Calculated properties

Formula, Space group, System, Method, Remark, Result
tetragonal CaTiO3, I4/mcm, +2.25% shear strain between [100] and [001], PBEsol, -, energy relative to the unstrained cell 1.955 meV/atom; shear stress 2.496 GPa
C14H12Br4, "P-1, #2", at a pressure of 0.5 GPa, HSE06+D3, -, theoretical smallest direct gap 3.621 eV; hole mass (harmonic mean over directions) 1.791 m_e
SnGe3Se3Te, "Pm, #6", shear strain of +1.12% between the [010] and [100] directions, GLLB-SC, -, hole mass (harmonic mean over directions) 0.441 m_e
Co5Ni3Pt2, Amm2, -, optPBE-vdW, doubtful: it includes the strain energy of another functional's geometry, formation energy 0.0 eV/atom